Simulation summary

HSE06 gives a substitutional nitrogen impurity (N_O) in amorphous In-Ga-Zn-O of composition In:Ga:Zn = 2:2:1 (O site originally coordinated by Ga (1.83 Å), Zn (1.99 Å) and In (2.18 Å)) (remark: a learned potential made the glass; not checked against measurements, and a related check on crystals missed; a single hole may be bound too weakly; one site in one model) an effective U of the defect of 0.12 eV.

HISS gives an O vacancy near the Al<sub>2</sub>O<sub>3</sub>/4H-SiC(0001) interface (5.3 Å from the C-face 4H-SiC (000-1) interface (interface 2) into the amorphous Al<sub>2</sub>O<sub>3</sub>, bonded to 3 Al) (remark: one site in one model; not converged with the cell's size; a lower structure may be missing; the same calculation in HSE06 missed its lab check) an effective correlation energy U_eff at charge state +1 of -0.92 eV.

r²SCAN gives an O vacancy near an interface of the HfO<sub>2</sub>/SiO<sub>2</sub>/Si(001) stack (1.1 Å deep in amorphous HfO<sub>2</sub> from its first interface with SiO<sub>2</sub>, interface 2, site bonded to 3 Hf) (remark: one site in one model; not converged with the cell's size; a lower structure may be missing; the same calculation in HSE06 missed its lab check) an effective correlation energy U_eff at charge state +1 of -0.01 eV.

r²SCAN predicts that N_O in a-Ga<sub>2</sub>O<sub>3</sub> (Ga–O bond distances of 1.82, 1.87 and 2.16 Å at this oxygen site before the defect is introduced) (remark: a learned potential made the glass; not checked against measurements, and a related check on crystals missed; a single hole may be bound too weakly; one site in one model) has an effective U of the defect of 0.00 eV.

r²SCAN gives an interstitial O2 molecule in amorphous InGaZnO4 of low density (4.75 g/cm³) (at a site beside a void where it rests at charge 0 as a triplet O2 molecule, with O bonded to no metal, and O bonded to no metal) (remark: a learned potential made the glass; not checked against measurements, and a related check on crystals missed; one site in one model; in a larger cell the conduction band may take its electrons; includes a lasting rearrangement of the glass) an effective U of the defect of 0.41 eV.

TASK gives near-interface oxygen vacancy in a-HfO<sub>2</sub>/a-In<sub>3</sub>GaZn<sub>2</sub>O<sub>8</sub> (d = 2.5 Å from interface 1 into a-In<sub>3</sub>GaZn<sub>2</sub>O<sub>8</sub>, first shell 3 In / 1 Zn) (remark: one site in one model; a lower structure may be missing; the same calculation in HSE06 missed its lab check) an effective correlation energy U_eff at charge state +1 of -0.30 eV.

DD-PBE0 gives an interstitially incorporated O<sub>2</sub> molecule in amorphous indium-zinc oxide (In:Zn molar ratio of 5:1) (mean over sites next to voids) (remark: a learned potential made the glass; not checked against measurements, and a related check on crystals missed) an effective U of the defect of 0.45 eV.

HSE06 gives an N vacancy near the interface of Al2O3 on Al0.25Ga0.75N(0001) (4.0 Å into the Al0.25Ga0.75N from interface 1, the Ga face, (0001), of Al0.25Ga0.75N against Al2O3, at a site bonded to 2 Al + 2 Ga) (remark: one site in one model; this method missed its lab check) an effective correlation energy U_eff at charge state +2 of -0.02 eV, an effective correlation energy U_eff at charge state +1 of 2.72 eV and an effective correlation energy U_eff at charge state 0 of 0.25 eV.

HSE06 predicts that a Si dangling bond (backed by three Si, a centre of the Pb family) near the interface of nitrided SiO<sub>2</sub> on Si(001) (1.0 Å from interface 1 on the Si side) (remark: one site in one model; this method failed its lab check) has an effective correlation energy U_eff at charge state 0 of 1.27 eV.

r²SCAN predicts that interstitial H near the interface of SiO2 on Si0.75Ge0.25(110) strained to Si (5.2 Å into the amorphous SiO2 from interface 2, bonded to 1 O at charge +1, bonded to 1 Si at charge -1) (remark: one site in one model; its depth differs with its charge; the same calculation in HSE06 missed its lab check) has an effective correlation energy U_eff at charge state 0 of -1.23 eV.

r²SCAN gives an interstitial O<sub>2</sub> molecule in a-InGaZnO of composition In:Ga:Zn = 10:1:1 (at a site next to a void, relaxing in charge state 0 to triplet O<sub>2</sub> with one O–Zn bond of 2.32 Å and the other O not bonded to any metal) (remark: a learned potential made the glass; not checked against measurements, and a related check on crystals missed; one site in one model; in a larger cell the conduction band may take its electrons) an effective U of the defect of 0.41 eV.

HISS gives oxygen vacancy (V_O) in the vicinity of the Al<sub>2</sub>O<sub>3</sub>/GaN(0001) interface (depth 1.1 Å in the amorphous Al<sub>2</sub>O<sub>3</sub> from interface 1 (Ga-polar (0001) GaN/a-Al<sub>2</sub>O<sub>3</sub>), site with 2 Al and 1 Ga neighbours) (remark: one site in one model; includes a wider rearrangement of the stack; not converged with the cell's size; a lower structure may be missing; the same calculation in HSE06 missed its lab check) an effective correlation energy U_eff at charge state +1 of 0.03 eV.